Al2Cr2O9V2 (P-3c1, No. 165) by HSE06 -> largest local moment 2.43 μ_B, magnetisation μ_0M 0.00 T, min(E_non-FM) − E_FM -36 meV per magnetic atom